compound  system  functional  remark  result
substitutional antimony on an tungsten site in a-Ru₄₆W₂₈N₂₆  average over sites  PBEsol on r2SCAN geometries  not checked against measurements; a learned potential made the glass; some hops end in hardly any well; only 2 sites gave a value; sites were chosen for an easy hop of the host's atom  hopping barrier to a neighbouring vacant W site 1.19 eV
Bi on W's site in amorphous W64B20N16  mean over sites  r2SCAN  not checked against measurements; a learned potential made the glass; some hops end in hardly any well; only 1 site gave a value; sites were chosen for an easy hop of the host's atom  hopping barrier to a neighbouring vacant W site 0.19 eV; ΔQ relative to W self-diffusion (ΔEm − Eb, vacancy mechanism, Eb > 0 for attraction) -2.02 eV